Simulation summary

1. CuHf4N3 (R-3m): r2SCAN modulus of elasticity in shear 118 GPa, modulus of elasticity in tension 297 GPa
2. CsMn4Cl9 (I4_1/a): r2SCAN+U+rVV10 modulus of elasticity in shear 12 GPa, modulus of elasticity in tension 31 GPa
3. MgAl10O16 (R3m): r2SCAN modulus of elasticity in shear 114 GPa, modulus of elasticity in tension 291 GPa
4. Ca12CrV7O32 (P1): r2SCAN modulus of elasticity in shear 40 GPa, modulus of elasticity in tension 106 GPa
5. BiCrSb14Te24 (Cm): r2SCAN+rVV10 modulus of elasticity in shear 19 GPa, modulus of elasticity in tension 47 GPa
6. FeTa3S6 (P6_322): r2SCAN modulus of elasticity in shear 61 GPa, modulus of elasticity in tension 149 GPa
7. KZnAs (P6_3/mmc): r2SCAN+rVV10 modulus of elasticity in shear 28 GPa, modulus of elasticity in tension 67 GPa
8. L12 HfAl3 (Pm-3m): r2SCAN modulus of elasticity in shear 74 GPa, modulus of elasticity in tension 182 GPa